DFT results

## near-interface Si dangling bond with three O neighbours in SiO2/Si(001) (model 2), 2.6 Å into the amorphous SiO2 from interface 1, total charge 0, reaction: Si• + H2O → Si-OH + H
hybrid DFT (HSE06) results
remark: one path at one site in one model; the bonds that change differ from those named; not checked against measurements
energy of the transition state relative to the neutral dangling bond alone and H2O in the gas: 0.54 eV

## unsaturated bond on three-coordinate Si (nearest neighbors Ge, O and Si) near the boundary between SiO2 and the (001) face of Si0.5Ge0.5 strained to the lattice parameter of Si, 0.7 Å into the Si0.5Ge0.5 from interface 2, total charge 0, reaction: Si• + H2O → Si-OH + H
RPBE results
remark: one path at one site in one model; the released atom ends up bonded, not free; the bonds that change differ from those named; only one step of a longer route, starting from an intermediate; not checked against measurements
energy of the transition state relative to the neutral dangling bond alone and H2O in the gas: 1.24 eV
energy of the final state relative to the neutral dangling bond alone and H2O in the gas: 0.47 eV

## Si3≡Si• dangling bond near the HfO2/Si(001) interface, 0.7 Å into the Si from interface 2, the lower (001) face of Si against HfO2, total charge 0, reaction: Si• + H2O → Si-OH + H
HISS results
remark: one path at one site in one model; the bonds that change differ from those named; the released atom ends up bonded, not free; only one step of a longer route, starting from an intermediate; not checked against measurements
energy of the transition state relative to the neutral dangling bond alone and H2O in the gas: -0.42 eV
energy of the final state relative to the neutral dangling bond alone and H2O in the gas: -2.31 eV